DFT results

Hf2Si (space group I4/mcm), Ag substituting for Hf, 1 in 16
functional: DFT (PBEsol)
density of electronic states g(E) within roughly 0.4 eV on either side of the Fermi level: 0.577 states/eV per atom

Sc2Si3 (space group Fdd2), Ta_Sc center, substitution level 1/12
functional: DFT (PBEsol)
density of electronic states g(E) within roughly 0.4 eV on either side of the Fermi level: 0.396 states/eV per atom

CoPTe (space group Pmn21), neutral Co_P center, 24-atom simulation cell
functional: SG4
density of electronic states g(E) within roughly 0.4 eV on either side of the Fermi level: 0.442 states/eV per atom

ZrTi3Mn2 (space group P4/mmm), V substituting for Mn, 1 in 8
functional: r²SCAN+rVV10
density of electronic states g(E) within roughly 0.4 eV on either side of the Fermi level: 0.981 states/eV per atom
spin polarization around the Fermi energy: -27.65 %
net μ_spin per cell: 4.563 μB
maximum site-projected spin moment: 2.426 μB

NiTi3S6 (space group P-31c), Co_Ni center, substitution level 1/4
functional: HSE06 hybrid DFT
density of electronic states g(E) within roughly 0.4 eV on either side of the Fermi level: 0.316 states/eV per atom

AlMo2WN4 (space group P3m1)
functional: optPBE-vdW
density of electronic states g(E) within roughly 0.4 eV on either side of the Fermi level: 0.568 states/eV per atom

ZrS (space group P4/nmm)
functional: HSE03
density of electronic states g(E) within roughly 0.4 eV on either side of the Fermi level: 0.539 states/eV per atom

LaBaTe2 (space group P4/mmm)
functional: r²SCAN+SOC
density of electronic states g(E) within roughly 0.4 eV on either side of the Fermi level: 0.578 states/eV per atom

GaPt2Mg4Si (space group P-6m2)
functional: DFT (PBEsol)
density of electronic states g(E) within roughly 0.4 eV on either side of the Fermi level: 0.188 states/eV per atom

CuCoHf2 (space group P4/mmm)
functional: r2SCAN meta-GGA
remark: doubtful: the cells may be in different spin or electronic states, so their differences needn't come from the stated change
density of electronic states g(E) within roughly 0.4 eV on either side of the Fermi level: 0.669 states/eV per atom

epsilon-Fe2N, O_N center (site 1 of 2), substitution level 1/9
functional: r2SCAN meta-GGA
density of electronic states g(E) within roughly 0.4 eV on either side of the Fermi level: 0.529 states/eV per atom
spin polarization around the Fermi energy: -19.69 %
net μ_spin per cell: 57.37 μB
maximum site-projected spin moment: 3.199 μB

Y2Co3Ge (space group P63/mmc), neutral Co-on-Ge antisite, 36-atom cell
functional: r2SCAN meta-GGA
density of electronic states g(E) within roughly 0.4 eV on either side of the Fermi level: 0.714 states/eV per atom
spin polarization around the Fermi energy: -35.03 %
net μ_spin per cell: 22.42 μB
maximum site-projected spin moment: 1.750 μB

TiHfC2 (space group R3m), Mn_Ti center (site 1 of 4), doped with 8.33% manganese
functional: DFT (PBEsol)
density of electronic states g(E) within roughly 0.4 eV on either side of the Fermi level: 0.187 states/eV per atom
spin polarization around the Fermi energy: 5.90 %
net μ_spin per cell: 2.46 μB
maximum site-projected spin moment: 2.213 μB

TiIrCuAl (space group F-43m), Pt substituting for Ir, 1 in 8
functional: DFT (PBEsol)
density of electronic states g(E) within roughly 0.4 eV on either side of the Fermi level: 0.624 states/eV per atom

Ag3Cu2 (space group I4/mmm)
functional: HSE06 hybrid DFT
remark: doubtful
density of electronic states g(E) within roughly 0.4 eV on either side of the Fermi level: 0.196 states/eV per atom

Ti3AlC (space group R-3m)
functional: r²SCAN+SOC
density of electronic states g(E) within roughly 0.4 eV on either side of the Fermi level: 0.651 states/eV per atom